DFT results

Formula  Space group  Case  Method  Remark  Result
CdI2-type FeBr2  P-3m1, no. 164  sheet, 2-layer slab  RPBE  -  magnetic moment per atom 1.3 μ_B/atom
Cs3SrPb2Cl9  P-3m1, no. 164  -  DFT-r2SCAN  -  formation enthalpy -2.1 eV/atom
Fe2Co3Ni3  P-4m2, no. 115  -  DFT (LDA)  -  cell length a 3.462 Å; cell parameter along the c axis 6.806 Å
AlSi2TaO8  I-4m2, no. 119  -  DFT-r2SCAN  doubtful: it includes the strain energy of another functional's geometry  formation enthalpy -2.9 eV/atom
Al2NP (11-20) surface  P3m1, no. 156  6.9 Å slab  DFT-HSE06  -  VBM depth below vacuum 5.7 eV
TiNiSi2 (100) surface  Pmn2_1, no. 31  3.8 Å slab  PET-MAD-S 1.6 (machine-learned potential)  -  surface formation energy 1.6 J/m^2
Ti2NCl  P-3m1, no. 164  -  DFT-PBE  -  density of states within about 0.2 eV of the Fermi energy 0.715 states/eV per atom; average electron speed at the Fermi level 1.966 10⁵ m/s
ScZnSi  P-6m2  Ti substituting for Sc, 16.7% Ti  DFT-PBE  -  cell length a 4.174 Å; cell parameter along the c axis 3.216 Å; doped-site bond distance d_avg, averaged over the 12 nearest neighbours 2.878 Å; atomic volume change ΔΩ/Ω_0 -2.350 %
NiCu2 (100) surface  Immm, no. 71  5.0 Å slab  SevenNet-0 (machine-learned potential)  -  surface formation energy 1.8 J/m^2
CoNiCuAl  I-4m2, no. 119  neutral antisite Co on the Al sublattice, 32-atom simulation cell, with respect to the elemental phases  PET-OMat-S (machine-learned potential)  -  formation enthalpy 1.3 eV
rutile GeO2  P42/mnm  (100) surface, 6.7 Å film  DFT-r2SCAN  doubtful: it includes the strain energy of another functional's geometry  surface formation energy 1.2 J/m^2
NaTiO2  R3m, no. 160  Co substitutional on Ti, sublattice concentration 1/7  DFT-r2SCAN  -  cell length a 2.979 Å; cell parameter along the c axis 16.66 Å; doped-site bond distance d_avg, averaged over the 6 nearest neighbours 2.189 Å; atomic volume change ΔΩ/Ω_0 0.843 %
WZrSe4  -  sheet  DFT-PBEsol  -  vacuum work function 5.5 eV
SnHfSi2O8  Imm2, no. 44  -  DFT-PBE  -  m_e* 0.33 m_e
ordered GaSe0.5S0.5  P6_3mc, no. 186  As substitutional on S, (0001)-oriented, in-plane biaxial strain of -1.5%, 1 of 8 sites doped  SCAN  doubtful: it includes the strain energy of another functional's geometry  energy of substitution 2.1 eV
MoSSe  Imm2  sheet, 1 layer  PBE+D3(BJ)  -  VBM depth below vacuum 5.5 eV